Formula  Space group  System  Method  Remark  Result
intermetallic ScAl  Pm-3m  Sc-site W (W_Sc)  PBEsol on r2SCAN geometries  not checked against measurements  W impurity formation energy, referenced to bulk W and bulk Sc 2.33 eV
hexagonal La2O3  P-3m1  H at an interstitial site neighboring La-site Si (H_i–Si_La), charge +1, spin 1/2, about C1 symmetry, nucleus: H with 1 O at 0.97 Å and 2 La at 2.79 to 2.82 Å, part of the defect, 2.79 Å from the atom with the most spin  DD-PBE0 on HSE06 geometries  this charge is never the stable one; probably depends on the cell's size  isotropic hyperfine constant a of the ¹H nucleus 0.20 MHz; T(¹H) (A∥ = A_iso + 2T) 0.83 MHz; Voronoi atomic spin population ρ 0.002 electrons
bare Co(0001)  -  Ta atom (in Cl4Ta; bonded to 4 Cl, and to 2 Co of the surface) of the adsorbed product of the step TaCl5 → TaCl4* + Cl*, coverage 1.19 per nm²  r2SCAN+rVV10  the product may have lower forms  distance from Ta to its nearest bonded Cl neighbour 2.38 Å; maximum Ta–Cl bond length 2.45 Å; distance from Ta to the nearest surface Co atom 2.21 Å; distance from Ta to the farthest surface Co atom bonded to it 3.08 Å; Δz above the uppermost heavy atom of the adsorbate-free surface 2.0 Å
F-43m phase of GaP with C-for-Ga substitution at 6.25% of the Ga positions (doping level 1.5×10²¹ cm⁻³)  -  periodic neutral impurities, r2SCAN lattice of the undoped host, spin-orbit coupling neglected  LAK on r2SCAN geometries  not checked against measurements; the conduction band edge is ill-defined  minority-spin energy shift of the lowest split CBM component (doped minus undoped) -0.443 eV; spectral weight carried by the lowest level split from the bottom of the conduction band, for minority spin 21 %; shift of the second-lowest minority-spin CBM-derived level upon doping -0.032 eV; share of the conduction-band-edge spectral weight in its second-lowest split component (minority spin) 61 %
an extra Ar atom in amorphous TiN  -  mean over cells, no tunneling  PBEsol + harmonic transition-state theory on rescaled r2SCAN geometries and vibrations  not checked against measurements; the glass itself settled at a site, which makes this unsure; a most stable site has a host atom moved to another place, and a lower one may have been missed; mostly host atoms move at a saddle, so the prefactor is poor; leaves out a cell with no converged saddle; for H in metallic glasses such barriers are mostly above the measured ones; a learned potential made the glass; may be off by several orders of magnitude  diffusion coefficient at 25 °C as log₁₀(D/(m²/s)) -93.1; diffusion coefficient at 100 °C as log₁₀(D/(m²/s)) -75.8; diffusion coefficient at 400 °C as log₁₀(D/(m²/s)) -45.3
4H-SiC  -  F at an interstitial site neighboring a Si vacancy (F_i–V_Si), at the k site of Si, total magnetic moment 1 μ_B for q = -2 and 0 μ_B for q = -3  DD-r2SCAN  -  configuration-coordinate difference ΔQ between the q = -2 and q = -3 equilibrium geometries 1.23 amu^½ Å; maximum atomic displacement between charge states -2 and -3 0.21 Å
Cl-covered Si0.5Ge0.5(100) surface (2×1, 1 Cl on each dimer atom)  -  etch step (*Si)2SiCl2 → the surface without it + SiCl2(g) (SiCl2 leaving; once the site has reacted with 1 HCl), at the Si that starts bonded to Cl at 2.06, Cl at 2.07, Si at 2.36 and Si at 2.38 Å, whose 2.36 Å bond breaks, whose 2.38 Å bond breaks, 1.22 nm² cell  transition-state theory on HSE06-D3(BJ)//r2SCAN+rVV10  r2SCAN+rVV10 missed its lab check on barriers; a lower path may exist; includes the strain of a crowded layer; one random arrangement of the alloy; other bonds change too; the products lie above the transition state  log₁₀[k(25 °C)/s⁻¹] for the barrier-crossing step -26.8; log₁₀[k(250 °C)/s⁻¹] for the barrier-crossing step -9.4; log₁₀[k(600 °C)/s⁻¹] for the barrier-crossing step -0.1
the aqueous equilibrium [Mn(H2O)6]³⁺ + HPO4²⁻ ⇌ [Mn(H2PO4)(OH)(H2O)4]⁺ + H2O  -  ligand, in any protonation state: phosphate  LC-ωPBE-D3(BJ)/SMD//B3LYP-D4 with no outer waters  the same calculation in ωB97M-V/SMD missed its lab check; the method's mean absolute error on like measurements is 10.4 log units  log₁₀ K_bind (25 °C) 34.3